Q: What does ωB97X-D3(BJ) give for gaseous MgF(OH)⁺ (doublet, cation of: fluoro(hydroxo)magnesium)?
A: The distance between Mg and F is 1.715 Å, the distance between Mg and O is 2.047 Å and the angle F-Mg-O is 176 °.